Computed values

Within r²SCAN+rVV10//rev-vdW-DF2, adsorbed MoF5 on Mo(110) with preadsorbed H at 10.7 atoms/nm² (A = 1.12 nm²) (remark: the same calculation in rev-vdW-DF2 missed its lab check on clean surfaces; an adsorbed state may be short-lived; it may split as it lands) is found to have an adsorption energy relative to that on the clean surface (positive = destabilized) of 0.89 eV.

the gas-phase reaction NbFCl4 → NbCl4 + F was studied in ωB97M-V//PBE0-D3(BJ) (remark: not checked against measurements), where its DH_298 (bond dissociation enthalpy) equals 429.5 kJ/mol, its reaction free energy at 298 K and 1 bar equals 386 kJ/mol, its reaction free energy at 500 K and 1 bar equals 357 kJ/mol and its reaction free energy at 700 K and 1 bar equals 328 kJ/mol.

A Fe_i center in beta-silicon nitride (total spin moment of 2 μB in the 0 charge state and 3 μB in the -1 charge state, with a metastable structure in the 0 charge state) was studied in r²SCAN + one-dimensional multiphonon theory with HSE06 coupling (remark: a lower electronic state was found; from an extrapolated curve; other routes probably dominate; depends on where the coupling is taken; such values missed their lab check badly, and real capture can be far faster), where its direct nonradiative multiphonon hole capture cross section at T = 300 K, initial charge state -1 equals 3.5e-16 cm².

One He atom in ordinary-density a-SiO2 constructed with a bond-switching algorithm (single-cell bottleneck in a ring containing 7 silicon and 7 oxygen atoms, center-to-nearest-atom distance 2.44 Å in the pristine glass, closest approach 2.47 Å between He and O) was studied in PBE0-D3(BJ) on r²SCAN+rVV10 geometries (remark: the same calculation in r2SCAN+rVV10 missed its lab check on average over such films; the glass is a bond-switching model), where its energy barrier for permeation from the gas phase to the highest saddle point on the most favourable path through the glass equals 0.08 eV and its diffusion barrier (highest point on the lowest-barrier path through the glass, relative to the lowest-energy site) equals 0.14 eV.